Calculated properties

LDA run on O6Os2Sr (P-31m), +1.5% biaxial strain in (0001), no Poisson relaxation finished: energy relative to the unstrained cell = 7.377 meV/atom, mean in-plane stress, positive in tension = 5.759 GPa
SevenNet-0 (machine-learned potential) run on Ag2Br6PbSn (Cm), (001) biaxial strain, ε = +2% finished: energy relative to the unstrained cell = 2.154 meV/atom, mean in-plane stress, positive in tension = 0.216 GPa
r²SCAN+D3(BJ) run on ordered Cd2Sn0.5Ge0.5O4 (C2/m), (010) biaxial strain, ε = +1.5% finished: energy relative to the unstrained cell = 3.808 meV/atom, mean in-plane stress, positive in tension = 3.103 GPa
r2SCAN run on F6GaY (Fm-3m), (001) biaxial strain, ε = +2% finished: energy relative to the unstrained cell = 10.27 meV/atom, mean in-plane stress, positive in tension = 4.689 GPa
LDA run on 4H-silver (P6_3/mmc), (0001) biaxial strain, ε = -2% (remark: doubtful) finished: energy relative to the unstrained cell = 8.998 meV/atom
HSE06 run on In3Al2P4Sb (R3m), +4.5% biaxial strain in the (0001) plane, other dimensions held finished: energy relative to the unstrained cell = 46.82 meV/atom, mean in-plane stress, positive in tension = 5.999 GPa
r2SCAN run on wurtzite zinc sulfide, strained +2.25% in shear between [1-100] and [0001] finished: energy relative to the unstrained cell = 0.915 meV/atom, shear stress = 0.665 GPa
r²SCAN+D3(BJ)-ATM run on B-vanadium pentoxide (C2/c), (010) biaxial strain, ε = +4.5% finished: energy relative to the unstrained cell = 33.17 meV/atom, mean in-plane stress, positive in tension = 11.01 GPa